{"formula": "glassy 25.8Al2O3–27.7HfO2–26.4ZrO2–20.1SiO2 (mol%)", "xc": "r²SCAN+rVV10", "remark": "a learned potential made the glass", "mass density (ρ) [g/cm^3]": 5.137, "elastic modulus [GPa]": 133, "average cation coordination number": 5.28, "average bond distance [Å]": 1.949, "formation energy per atom [eV atom⁻¹]": -3.37}
{"formula": "glassy Ag25Ga25Se50", "xc": "r²SCAN+rVV10", "remark": "a learned potential made the glass", "mass density (ρ) [g/cm^3]": 5.840, "elastic modulus [GPa]": 39.1, "mean coordination number (MCN)": 4.16, "average bond distance [Å]": 2.594, "formation energy per atom [eV atom⁻¹]": -0.419}
{"formula": "amorphous Hf51Zr40Sr9 oxide", "xc": "r²SCAN+rVV10", "remark": "a learned potential made the glass", "mass density (ρ) [g/cm^3]": 7.300, "elastic modulus [GPa]": 136, "average cation coordination number": 6.43, "average bond distance [Å]": 2.158, "formation energy per atom [eV atom⁻¹]": -3.68}
{"formula": "glassy 40.8Al2O3–59.2HfO2 (mol%)", "xc": "r²SCAN+rVV10", "remark": "a learned potential made the glass", "mass density (ρ) [g/cm^3]": 6.390, "elastic modulus [GPa]": 170, "average cation coordination number": 5.42, "average bond distance [Å]": 1.959, "formation energy per atom [eV atom⁻¹]": -3.45}
{"formula": "glassy 80.2Al2O3–19.8SiO2 (mol%)", "xc": "r²SCAN+rVV10", "remark": "a learned potential made the glass", "mass density (ρ) [g/cm^3]": 3.051, "elastic modulus [GPa]": 148, "average cation coordination number": 4.54, "average bond distance [Å]": 1.792, "formation energy per atom [eV atom⁻¹]": -3.18}
{"formula": "glassy As31Se69", "xc": "r²SCAN+rVV10", "remark": "a learned potential made the glass", "mass density (ρ) [g/cm^3]": 4.392, "elastic modulus [GPa]": 14.9, "mean coordination number (MCN)": 2.32, "average bond distance [Å]": 2.414, "formation energy per atom [eV atom⁻¹]": -0.00563}
{"formula": "glassy 66.7ZnO–13Al2O3–20.3ZrO2 (mol%)", "xc": "r²SCAN+rVV10", "remark": "a learned potential made the glass", "mass density (ρ) [g/cm^3]": 4.896, "elastic modulus [GPa]": 105, "average cation coordination number": 4.62, "average bond distance [Å]": 1.978, "formation energy per atom [eV atom⁻¹]": -2.44}
{"formula": "glassy 50.8TiO2–32.1HfO2–13.5SrO–3.6Ta2O5 (mol%)", "xc": "r²SCAN+rVV10", "remark": "a learned potential made the glass", "mass density (ρ) [g/cm^3]": 6.026, "elastic modulus [GPa]": 106, "average cation coordination number": 6.05, "average bond distance [Å]": 2.108, "formation energy per atom [eV atom⁻¹]": -3.44}
{"formula": "glassy 77.3SiO2–19.6ZrO2–3.1P2O5 (mol%)", "xc": "r²SCAN+rVV10", "remark": "a learned potential made the glass", "mass density (ρ) [g/cm^3]": 2.709, "elastic modulus [GPa]": 65.5, "average cation coordination number": 4.23, "average bond distance [Å]": 1.709, "formation energy per atom [eV atom⁻¹]": -3.04}
{"formula": "glassy 38.5Al2O3–33.8SiO2–15.4La2O3–12.3TiO2 (mol%)", "xc": "a learned potential", "mass density (ρ) [g/cm^3]": 3.616, "number of atoms per unit volume [atoms/nm³]": 74.28, "average cation coordination number": 4.879}
{"formula": "glassy Al0.62B0.2Si0.18O0.636N0.636", "xc": "r²SCAN+rVV10", "remark": "a learned potential made the glass", "mass density (ρ) [g/cm^3]": 2.829, "elastic modulus [GPa]": 170, "average cation coordination number": 3.96, "average bond distance [Å]": 1.759, "formation energy per atom [eV atom⁻¹]": -2.04}
{"formula": "glassy Ge33As14Te53", "xc": "r²SCAN+rVV10", "remark": "a learned potential made the glass", "mass density (ρ) [g/cm^3]": 5.388, "elastic modulus [GPa]": 25.7, "mean coordination number (MCN)": 2.82, "average bond distance [Å]": 2.651, "formation energy per atom [eV atom⁻¹]": 0.0649}